{"compound": "SnCl(g) + e⁻ → Sn⁻(g) + Cl(g)", "method": "B2GP-PLYP-D3(BJ)//ωB97X-D3(BJ)", "remark": "not checked against measurements", "thermochemical threshold energy at 0 K [eV]": 2.73}
{"compound": "single antimony atom substituted into the tungsten lattice 4.6 Å beneath the (100) face", "method": "r2SCAN+rVV10 on rescaled rev-vdW-DF2 geometries", "remark": "the same calculation in rev-vdW-DF2 missed its lab check on pure metals", "substitution energy (Sb taken from gaseous SbH3 minus 3/2 H2, W returned to solid W) [eV]": 1.16}
{"compound": "CH3CH2I(ads) on Ni(111)", "method": "optB88-vdW//rev-vdW-DF2", "remark": "the same calculation in rev-vdW-DF2 missed its lab check", "adsorption energy (negative if bound) [eV]": -1.11, "formation energy (against CH4(g), HI(g) and H2(g)) [eV]": 0.09}
{"compound": "α-quartz SiO2(0001) with 9.7 F per nm²", "system": "recoil ejection of F from the surface, individual trajectory of fluorine recoiling perpendicularly outward from the very top of the slab, initial kinetic energy 8.681 eV, 1 F–Si bond to the surface, 0 K, 1.44 nm² cell", "method": "r2SCAN molecular dynamics", "rise of the F (at 5.97 fs) [Å]": 0.53, "rise of the F (at 13.07 fs) [Å]": 1.06, "rise of the F (at 22.09 fs) [Å]": 1.58, "rise of the F (at 33.62 fs) [Å]": 2.08, "rise of the F (at 47.55 fs) [Å]": 2.56, "rise of the F (at 63.38 fs) [Å]": 3.04}
{"compound": "SiBr4 adsorbed on bare Ge(100), with buckled dimers (p(2×2))", "system": "coverage 0.78 per nm², intact", "method": "r2SCAN+rVV10", "remark": "this method missed its lab check; at best metastable, as a reacted form is lower in r2SCAN+rVV10", "adsorption energy (negative if bound) [eV]": -0.55}
{"compound": "α-Al2O3", "system": "substitutional germanium on the aluminum site (GeAl), charge -2, spin 1/2, about C3 symmetry, nucleus: Al with 6 O at 1.78 to 2.00 Å, 4.04 Å from the atom with the most spin, mean of 3 alike", "method": "r2SCAN on HSE06 geometries", "remark": "this charge is never the stable one; the isotropic part lacks core polarization", "isotropic ²⁷Al hyperfine coupling a [MHz]": 2.84, "axial ²⁷Al hyperfine coupling b (A∥ = a + 2b) [MHz]": 0.37}
{"compound": "gas-phase reaction SeMe(SiMe3) → SeMe + SiMe3", "method": "a collision-limit estimate on ωB97M(2)//PBE0-D3(BJ)", "remark": "not checked against measurements", "log10 of an upper bound on the high-pressure rate constant in s⁻¹ (200 °C)": -18.9, "log10 of an upper bound on the high-pressure rate constant in s⁻¹ (300 °C)": -12.4, "log10 of an upper bound on the high-pressure rate constant in s⁻¹ (400 °C)": -7.9}
{"compound": "bare Ru(0001) surface", "system": "dicarbonyl(cyclopentadienyl)(ethyl)ruthenium adsorbed on a full inhibitor layer of acetylacetone (enol) (bound by Hacac → C5H7O2* + ½ H2; 2.5 per nm²), slab cell with a surface area of 1.57 nm²", "method": "transition-state theory on optB88-vdW//r2SCAN+rVV10", "remark": "not checked against measurements; with estimated vibrations", "Arrhenius activation energy of molecular desorption (250 °C) [eV]": 0.83, "log10 of the rate constant of molecular desorption in s⁻¹ (150 °C)": 8.1, "log10 of the rate constant of molecular desorption in s⁻¹ (250 °C)": 10.0, "log10 of the rate constant of molecular desorption in s⁻¹ (350 °C)": 11.2}
{"compound": "hydroxylated β-Ga2O3(010), with 5.8 terminal OH and 5.8 bridging OH per nm²", "system": "reaction O-GaEt2* + H2O → O-GaEt(OH)* + C2H6 (co-reactant's ligand exchange; following O-H* + GaEt3 → O-GaEt2* + C2H6; the grafted Ga is bonded to one O and one OH of the surface), 1.37 nm² cell", "method": "HSE06-D3(BJ)//r2SCAN+rVV10", "remark": "r2SCAN+rVV10 missed its lab check on barriers; a higher saddle may lie on the way; a lower path may exist; the barrier may be largely the molecule's release from another site", "activation barrier (from the adsorbed state) [eV]": 1.48, "transition-state energy (relative to the separated reactants) [eV]": 0.70, "reverse barrier (from the adsorbed products) [eV]": 1.93}
{"compound": "the gas-phase dissociative electron attachment e⁻ + IrO2Br → IrO2⁻ + Br", "method": "PBE0-D3(BJ)//ωB97X-D3(BJ)", "remark": "not checked against measurements", "thermochemical threshold energy at 0 K [eV]": -0.40}
{"compound": "elementary step SiI3CH3* + * → CH3* + SiI3* on Si-terminated TiSi2(111) in the C54 phase", "method": "r2SCAN+rVV10//rev-vdW-DF2", "remark": "the same calculation in rev-vdW-DF2 missed its lab check; only an estimate, as no saddle converged", "activation barrier from the adsorbed reactant [eV]": 1.51, "energy of the transition state relative to the gas-phase reactant [eV]": 0.84}
{"compound": "a-InGaZnO (In:Ga:Zn = 5:1:6)", "system": "O atom (neighbours In at 2.07 Å (which has 5 O), In at 2.07 Å (5 O), In at 2.12 Å (5 O); 2.74 Å from the defect) at an O vacancy (charge +2; the missing O was bonded to 1 In, 1 Ga and 1 Zn; nearest metals Zn at 2.4 Å, Ga at 2.7 Å, In at 2.8 Å, Zn at 3.2 Å and Zn at 3.3 Å), broadened by 1 eV, energy scale aligned to the experimental peak of ZnO", "method": "r2SCAN with a full core hole", "remark": "not checked against measurements; a learned potential made the glass", "peak cross-section of the O K-edge absorption (1st of 3 peaks) [Mb]": 1.10, "peak cross-section of the O K-edge absorption (2nd of 3 peaks) [Mb]": 0.73, "peak cross-section of the O K-edge absorption (3rd of 3 peaks) [Mb]": 0.48}